Simulation summary

## OH-terminated α-cristobalite SiO2(101) with 4.9 single Si-OH groups per nm², band of the Si-O stretch of OH bonded to Si (mixed with the bend of OH bonded to Si; motion of the slab's own bonds; 5 modes per cell) at the reacting site before the step Y-O-H* + HfCl4 → Y-O-HfCl3* + HCl (earlier: YCp3 binds at O-H and loses Cp as CpH, then H2O replaces the grafted group's Cp with OH, releasing CpH (twice)), cell area 1.6 nm²
rev-vdW-DF2 results
remark: not checked against measurements; one OH had gained or lost an atom beforehand, which the equation doesn't show
integrated IR absorption intensity per cell, polarised along the surface normal: 270 km/mol

## wurtzite InN (P63mc, No. 186), Mn_i defect
r²SCAN results
net atomic charge of Mn from Bader analysis, defect charge state +3: 1.26 e
net atomic charge of Mn from Bader analysis, defect charge state +2: 1.13 e

## gas-phase protolysis Ru(C2H5)Cp(CO)2 + CH3CH2OH → Ru(CH3CH2O)Cp(CO)2 + C2H6
transition-state theory with Eckart tunneling on r2SCAN-D4//ωB97X-D3(BJ) results
remark: the same calculation in ωB97M-V missed its lab check on rates
log10 rate constant (cm3 molecule-1 s-1, 100 °C, high-P limit): -39.6
log10 rate constant (cm3 molecule-1 s-1, 200 °C, high-P limit): -34.5
log10 rate constant (cm3 molecule-1 s-1, 300 °C, high-P limit): -31.2
log10 rate constant (cm3 molecule-1 s-1, 400 °C, high-P limit): -28.8

## excess Si atom in non-crystalline TaN, largest interstitial voids as initial sites, relaxed, arithmetic mean over sites
PBEsol on r2SCAN geometries results
remark: not checked against measurements; a learned potential made the glass; the glass settled further at some sites; an estimate, as the glass settled further at some sites
dissolution energy relative to bulk Si: 0.29 eV

## dissociation of adsorbed CH2CH into adsorbed CH2 and CH on the Al-terminated (110) surface of D0₂₃ ZrAl3
RPBE//rev-vdW-DF2 results
remark: not checked against measurements
reaction energy E_rxn, non-interacting separate adsorbates: -0.30 eV

## stibnite Sb2S3 (Pnma), interstitial P
HSE results
remark: a lower state may be missing; this method missed its lab check
trap level E_t − E_v (+1/+3): 0.98 eV
trap depth E_c − E_t (+1/+3): 0.86 eV
trap level E_t − E_v (-1/+1): 1.11 eV
trap depth E_c − E_t (-1/+1): 0.72 eV

## single Cl adatom on monolayer h-BN
rev-vdW-DF2 results
remark: not checked against measurements
adatom adsorption energy, E_ads = E(slab+atom) − E(slab) − E(atom): -0.720 eV

## a-In–Ga–Zn–O with cation ratio In:Ga:Zn = 1:1:2, O atom (bonded to 2 In and 2 Zn; 3.88 Å from the defect) at interstitial H (charge +1; as a hydroxyl; nearest metals Zn at 2.5 Å, Zn at 2.5 Å, In at 2.7 Å, In at 2.7 Å and In at 2.7 Å)
r²SCAN results
remark: not checked against measurements; a learned potential made the glass; includes a lasting rearrangement of the glass; without the cell's charged background, about 0.2 eV higher per unit of positive charge; with the core hole its sign may differ
initial-state O 1s binding energy relative to the average for oxygen in the defect-free film: 0.30 eV
initial-state O 1s core-level binding energy shift relative to the same atom in the defect-free structure: 0.11 eV